Calculated properties

MgTi4O8 (F-43m) / r²SCAN (remark: the magnetic order is undecided) / largest atomic moment 0.25 μB / magnetisation 0.00 T / size of the spin polarisation at Fermi level 0.00 % / lead of parallel spins over the best other order -3 meV per magnetic atom